compound & system & theory & remark & hole SBH at the interface on the head side of the polarization vector [eV] \\
\hline
a shorted capacitor of polar (Pca21) Hf0.5Zr0.5O2 (001) between Rh(110) electrodes & 8 cation planes thick, ordered alloy, fcc Rh strained to fit the film, abrupt single-domain model, polarization counted from cubic fluorite & LDA on r2SCAN+rVV10 geometries & the same calculation in HSE06 missed its lab check & 1.67 \\